Calculated properties

PBEsol gives Na4BN2Cl in P4/mmm a volume of 25.8 Å³/atom.

PBE gives orthorhombic intermetallic ScTaNb$_2$Mn$_2$ in Imm2, #44 (-2% biaxial strain in the (001) plane) a density of states within about 0.2 eV of the Fermi level of 0.708 states/eV per atom.

SCAN gives SnGeSi in Pmm2 a volume of 25.5 Å³/atom.

SevenNet-l3i5 (machine-learned potential) predicts that Zr5Al2C3 in R-3m (-4.5% biaxial strain in the (0001) plane) has a volume of 15.8 Å³/atom.